dehydrated amorphous SiO2 with strained, exposed Si sites and 1.4 free OH/nm², surface O atom (bonded to 2 Si, and to Hf of the adsorbate; 0.7 Å below the adsorbate-free surface's top heavy atom) beside intact adsorbed Hf(MeCp)2Me(OMe), coverage 0.69 per nm² by r2SCAN+rVV10 (remark: one small patch, and a learned potential made the glass; the surface is metastable, as it has a lower form) -> minimum O–Si bond length 1.63 angstrom, d_max(O–Si) 1.97 angstrom, surface–adsorbate O–Hf bond length 2.38 angstrom